## low-density amorphous InGaZnO₄ (4.75 g/cm³), O atom (bonded to 1 In, 1 Ga and 1 Zn at 1.81 to 2.15 Å), defect-free, quenched sample 7
DFT (r2SCAN) results
remark: such values missed their lab check; a learned potential made the glass
quadrupole coupling C_Q of ¹⁷O: 5.07 MHz
field-gradient asymmetry η: 0.16